First-principles data

* Si₃H₈ adsorbed on the Si-terminated HfSi(210) surface (b < c < a): RPBE//rev-vdW-DF2 (remark: the same calculation in rev-vdW-DF2 missed its lab check; an adsorbate has partly split) adsorption energy E_ads (negative = bound) -0.99 eV, E_form using SiH₄ gas and H₂ gas as references -0.79 eV
* InGaZnO₄ (amorphous), Zn atom (bonded to 4 O; 3.88 Å from the defect) (the lower in shift of 2 such) at an O vacancy holding one H (charge -1; as H on metal; the missing O was bonded to 1 In and 3 Ga; nearest metals Ga at 2.0 Å, Ga at 2.2 Å, Ga at 2.5 Å, In at 2.5 Å and In at 2.9 Å): r2SCAN (remark: not checked against measurements; a learned potential made the glass; metals trap two of the electrons, and in HSE06 such forms are almost never as stable as charge +1; without the cell's charged background, about 0.2 eV higher per unit of positive charge; with the core hole its sign may differ) initial-state Zn 1s core-level shift (CLS) from the mean Zn binding energy in the defect-free film -0.03 eV, defect-induced initial-state shift in the Zn 1s binding energy of the same atom -0.22 eV
* Al(N(CH₃)₂)3* on Al-terminated Al₃Ta(110): rev-vdW-DF2 (remark: this method missed its lab check) adsorption energy E_ads (negative = bound) -2.96 eV, formation energy ΔE_f with respect to solid aluminum and gaseous CH₄, NH₃ and H₂ 2.01 eV
* BCl3 adsorbed on fluorinated α-Al2O3(0001), with 15.3 bridging F per nm², coverage 0.73 per nm², intact: r²SCAN+rVV10 energy cost of deforming the surface to its adsorbed geometry 0.00 eV, adsorbate deformation energy 0.00 eV, interaction energy between the distorted adsorbate and distorted surface -0.31 eV, non-local dispersion part of the adsorption energy -0.23 eV, change in vibrational zero-point energy (ZPE) due to adsorption 0.01 eV, highest harmonic ν̃ of the adsorbate 949 cm⁻¹
* gaseous HfCp⁻, anion of: (cyclopentadienyl)hafnium: ωB97M-V//ωB97X-D3(BJ) (remark: more diffuse functions might bind the anion more) ground-state multiplicity 3
* Ir(111) surface, no adsorbates or surface termination groups, reaction F* + SiF3* → SiF4 (ligand's removal by a reducing agent's fragment; following SiF4 → SiF3* + F*; the grafted Si is bonded to one Ir of the surface), 1.02 nm² slab cell: rev-vdW-DF2//r²SCAN+rVV10 (remark: not checked against measurements) ΔE‡ 0.39 eV, reverse barrier from the adsorbed products 1.03 eV
* Si dangling bond bonded to two O atoms and one Si atom near the interface between SiO₂ and Si(001) in model 2, in the amorphous SiO₂, 0.9 Å away from interface 1: TASK (remark: one site in one model; shallow levels aren't counted; the defect moves or rebonds away from this site) most stable charge state over the full Si bandgap 1 e
* gaseous SiCl4(OH2): PBE0-D3(BJ) dipole moment 1.46 D, HOMO energy level -9.06 eV, theoretical E_gap (HOMO-LUMO) 8.15 eV, E_ZPE 78.3 kJ/mol, standard molar entropy at 298 K 444 J/(mol K), harmonic ν̃ of the most intense IR band 611 cm⁻¹
* Al3Sc [Pm-3m], La migration by the vacancy mechanism, on Al's site, paired with a vacancy of Al, rich limits set by the pure elements or spontaneous vacancies, ignoring other compounds: optB86b-vdW on r²SCAN geometries (remark: the same calculation in r2SCAN missed its lab check; diffusion in real samples may be far faster) diffusion activation energy at the equilibrium vacancy concentration under Al-rich conditions 2.18 eV, diffusion activation energy at the equilibrium vacancy concentration under Sc-rich conditions 1.54 eV
* adsorbate-free Rh (111) facet, surface Rh atom (bonded to 9 Rh, and to Cl of the adsorbate; level with the adsorbate-free surface's top heavy atom; one of 3 alike) beside reacted ClF3 (split into Cl (on Rh) and 3 × F (on Rh)), surface coverage 1.01 nm⁻²: r²SCAN+rVV10 (remark: other products may be lower) minimum Rh–Rh bond length 2.64 Å, longest Rh–Rh bond length 2.74 Å, distance from surface Rh to the bonded Cl atom of the adsorbate 2.42 Å
* dissociation of adsorbed cyclo[C(CHCH)CHCHCHCH] into cyclo[C(CHC)CHCHCHCH]* and H* on Mo(110): r²SCAN+rVV10//rev-vdW-DF2 (remark: the same calculation in rev-vdW-DF2 missed its lab check) transition-state energy relative to the adsorbed reactant 0.71 eV
* (0001)-oriented GaN with −3.0% in-plane lattice strain and an otherwise H-covered surface, reaction NH2* + H* → NH3(g) (recombinative desorption) at two neighbouring top atoms (Ga-NH2 and Ga-H), three out of four top-layer atoms carry H, 0.99 nm² simulation cell: HSE06-D3(BJ)//r²SCAN+rVV10 (remark: not checked against measurements; the surface rearranged as it relaxed) E_rxn to fully separated products 3.09 eV, reaction energy to the adsorbed products, before desorption 1.37 eV, desorption energy of the gas-phase product 1.71 eV
* a-SiO₂ (4.1 OH/nm²), reaction O-H* + AlMe2(OiPr) → O-AlMe2* + iPrOH (AlMe2(OiPr) = isopropoxodimethylaluminium) at a full inhibitor layer of (dimethylamino)trimethylsilane (bound by SiMe3(NMe2) + H* → SiC3H9* + C2H7N; 2.8 per nm²), less one molecule per cell,, lateral cell area: 1.45 nm²: optB88-vdW//r²SCAN+rVV10 (remark: not checked against measurements; from a constrained structure, not a true saddle; one patch of a glass that a learned potential made; the slab has a lower form; the true top may be higher) E_TS − E(separated reactants) -0.84 eV, transition-state energy relative to the adsorbed state 0.34 eV
* monoclinic HfO₂, Hf-site Ru, M_tot = 1 μ_B at q = -3, M_tot = 0 μ_B at q = -4, metastable state at q = -3: r2SCAN (remark: one charge is never the lowest (negative U); such energies were too low in their lab check) vertical defect-to-conduction-band transition energy, initial charge -4 2.26 eV
* hafnon (HfSiO₄), Hf-site Zn, optimal growth conditions for doping, Zn at -2.3 eV and Hf at -9.45 eV on a chemical-potential scale where the pure elements are 0: r²SCAN with HSE06 band edges + a polaron self-interaction correction (remark: not checked against measurements) energy of formation for net charge -1 with the electron chemical potential at the VBM 6.06 eV
* Rh(111)/W(110)/Rh(111) heterostructure (fcc/bcc/fcc, 4 atomic planes of W), bottom/middle/top, surface cell ratio 6:5:6, ε_max = 2.6%, in-plane rotation of close-packed rows between adjacent crystals 19° (lower interface), 19° (upper interface), twin-related leads: r2SCAN (remark: an idealized interface) electrons lost per unit area by the lower Rh (Bader analysis, negative if gained) -4.4 e/nm², Q_Bader/A of the W 8.8 e/nm², net Bader charge per unit area of the upper Rh -4.4 e/nm²
* non-crystalline In–Ga–Zn oxide with [In]:[Ga]:[Zn] = 1:3:2, O atom (bonded to 1 In, 1 Ga and 1 Zn; 3.64 Å from the defect) at interstitial H (charge -1; as H on metal; nearest metals Zn at 1.7 Å, Zn at 1.7 Å, Ga at 2.8 Å, Ga at 3.0 Å and Ga at 3.4 Å): HSE06 on r²SCAN geometries (remark: such values missed their lab check; a learned potential made the glass; usually not the lowest form at this charge) C_Q (e²qQ/h) of ¹⁷O 4.71 MHz
* ZnCl₂ on clean β-Ga₂O₃(010), molecular adsorption, coverage 0.73 nm⁻²: r²SCAN+rVV10 (remark: the surface is metastable, as it has a lower form; at best metastable, as a reacted form is lower in r2SCAN+rVV10) energy cost of deforming the surface to its adsorbed geometry 0.85 eV, adsorbate deformation energy 0.63 eV, interaction energy between the distorted adsorbate and distorted surface -4.61 eV, non-local dispersion part of the adsorption energy -0.38 eV, change in vibrational zero-point energy (ZPE) due to adsorption 0.04 eV, highest harmonic ν̃ of the adsorbate 382 cm⁻¹
* adsorbate-free Si(100) with tilted dimers in a p(2×2) arrangement, band of the rock of CH3 bonded to N (mixed with the rock of CH3 bonded to C; the lower in wavenumber of 2 such; 7 modes per cell) at the reacting site after the step Hf(NEtMe)4 → Hf(NEtMe)3* + NEtMe*, lateral cell size 1.2 nm²: rev-vdW-DF2 (remark: not checked against measurements; the product may have lower forms) out-of-plane IR intensity per cell 4.1 km/mol
* native cobalt oxide, modelled as wurtzite CoO(0001) with 5.7 bridging OH/nm², reaction OH* + Hacac → acac* + H2O (Hacac = acetylacetone (enol)), in-plane cell area 1.40 nm², pressure of the gas 10 Pa: transition-state theory on optB88-vdW//r²SCAN+rVV10 (remark: r2SCAN+rVV10 missed its lab check on sticking probabilities; this method nearly closes the oxide's gap) log10 of the site-normalized net reaction rate in s⁻¹ at 150 °C, with competing channels neglected 4.4, log10 of the site-normalized net reaction rate in s⁻¹ at 250 °C, with competing channels neglected 4.2, log10 of the site-normalized net reaction rate in s⁻¹ at 350 °C, with competing channels neglected 3.7, log10 of the site-normalized net reaction rate in s⁻¹ at 450 °C, with competing channels neglected 3.2
* W [Im3̄m], freestanding 0.67 nm thick membrane with (110) surface orientation, made, 3 atomic planes, ordered array of 7 H adatoms per nm² on the upper surface: r2SCAN perpendicular offset Δz of H above the highest-lying atom of the film 1.04 Å, shortest H–W adsorbate–substrate distance 1.92 Å
* non-crystalline In–Ga–Zn oxide with [In]:[Ga]:[Zn] = 2:3:1, H atom (neighbours Ga at 1.54 Å (which has 3 O); nearest O at 2.24 and 2.62 Å) at an O vacancy holding one H (charge 0; as H on metal; the missing O was bonded to 2 Ga and 1 Zn; nearest metals Zn at 2.1 Å, In at 2.1 Å, In at 2.5 Å, Ga at 3.2 Å and Ga at 3.6 Å): HSE06 on r²SCAN geometries (remark: not checked against measurements; a learned potential made the glass; this form is never the stable one in HSE06) isotropic hyperfine constant A_iso of ¹H 5.1 MHz, smallest-magnitude principal value of the ¹H hyperfine tensor 3.6 MHz, intermediate-magnitude principal value of the ¹H hyperfine tensor 3.9 MHz, A_max(¹H) (hyperfine principal value of largest magnitude) 7.9 MHz
* gaseous SiHFBr2, name: dibromofluorosilane: B2GP-PLYP-D3(BJ)//ωB97X-D3(BJ) (remark: not checked against measurements) adiabatic electron affinity E_ea 0.65 eV, anion VDE 2.65 eV
* 4H-SiC [P6₃mc], missing Si atom, hexagonal Si site, spin moment 2 μB in charge state 0 and 3 μB in charge state -1, metastable in charge state 0: HISS (remark: may be a broken-symmetry spin state; such values missed their lab check) Franck–Condon relaxation energy in charge state 0 after a vertical transition from charge state -1 0.26 eV, electron–phonon coupling strength (Huang–Rhys factor) in charge state 0, from the geometry of charge state -1 3.8, effective phonon energy ħΩ in charge state 0, along the 0/-1 configuration coordinate 55 meV, Franck–Condon relaxation energy in charge state -1 after a vertical transition from charge state 0 0.26 eV, electron–phonon coupling strength (Huang–Rhys factor) in charge state -1, from the geometry of charge state 0 3.8, effective phonon energy ħΩ in charge state -1, along the 0/-1 configuration coordinate 55 meV
* MoO₂Br₂* → MoO₂Br* + Br* on the Si-terminated tetragonal MoSi₂(112) surface: r²SCAN+rVV10//rev-vdW-DF2 (remark: this method puts whole depositions too far uphill; the surface itself rearranges) reaction energy with each species adsorbed separately -1.29 eV
* polar o-ZrO₂ with 6.25% of the cations replaced by Ni and 3.12% of the O sites left vacant as compensation, zero stress, single Zr₃₀Ni₂O₆₂ SQS, lowest-energy unconstrained switching path found, 32 f.u. reversed: r2SCAN (remark: not checked against measurements) energy barrier for polarization reversal 18.2 meV per formula unit
* first transition state in the aqueous cleavage of the Si-O bond of Si(NH2)(OH)2-OSiH3 (a cluster model of silicon oxynitride) by HF with H3O⁺, 3 further explicit waters, etchant at 1 mol/L, its parts already together, associative path; at this point: Si-F forms: B3LYP-D4/C-PCM internuclear distance of the scissile Si–O bond to the leaving group 1.607 Å, imaginary frequency magnitude 120 cm⁻¹, forming Si–F bond distance 2.480 Å, angle θ between the incipient bond and the bond to the leaving group (LG) 81 degrees
* t-phase (P42/nmc) ZrO₂ with Gd and Si dopants on 12.5% and 6.25% of the cation sites and compensating vacancies on 3.12% of the O sublattice, 0 GPa, Zr₂₆Gd₄Si₂O₆₂ quasirandom supercell, single configuration: LDA (remark: not checked against measurements; the tetragonal cell is distorted, and is tetragonal only on average) shortest pseudocubic lattice parameter 5.049 Å, intermediate pseudocubic lattice parameter 5.094 Å, longest pseudocubic lattice parameter 5.103 Å
* gaseous Zr(NH2)3(NMe2), name: triamido(dimethylamido)zirconium: ωB97M-V without VV10//ωB97X-D3(BJ) dipole moment 0.39 D
* gas-phase reaction Al(Me-amd)(CH3)2 → Al(CH3)2 + Me-amd, Me-amd: N,N'-dimethylacetamidinate: optB88-vdW//PBE0-D3(BJ) (remark: not checked against measurements) reaction enthalpy at 298 K 469.1 kJ/mol
* solid W(C9H12)(CO)3 (C9H12 has SMILES [CH2-]CCC[c-]1cccc1), molecular crystal, space group P21/c, 4 formula units per primitive cell: rev-vdW-DF2 calculated density 2.295 g/cc, lattice parameter along the unique axis 8.042 Å
* elementary step CHCHCHCHCHC* → CHCCHCHCHC* + H* on the Ru/Si-terminated (110) surface of RuSi in the CsCl structure type: optB88-vdW//rev-vdW-DF2 (remark: not checked against measurements) reaction energy with each species adsorbed separately 0.09 eV